First-principles data

With HSE06, we obtain for Zn2Hg2STe3 in Cm a calculated band gap of 0.2 eV.
Calculations on tellurium replacing phosphorus in AgIn3P2Se2 in P-4m2 (1 out of 8) with r²SCAN+SOC (remark: doubtful: it includes the strain energy of another functional's geometry) yield a substitution energy of 0.9 eV.